* Rb4CsH5 (R-3m): DFT-r2SCAN enthalpy of formation -0.26 eV per atom
* Ti4CoHg (P4/mmm): WC mean atomic volume 15.8 Å^3/atom